Calculated properties

Q: What does ωB97M-V/SMD//B3LYP-D4 give for the intermediate in the aqueous oxidation of the Si-B bond of SiF3-BH3⁻ (a cluster model of boron-doped silicon) by peracetic acid (3 further explicit waters, etchant at 1 mol/L, multistep oxidation; at this point: adduct)?
A: The Wiberg index of the scissile Si–B bond to the leaving group is 0.93, the intrinsic atomic orbital partial charge on the central silicon atom is 1.70 e, the IAO partial charge of the leaving boron atom is -0.83 e and the Wiberg bond index (WBI) for the new Si-O bond is 0.41.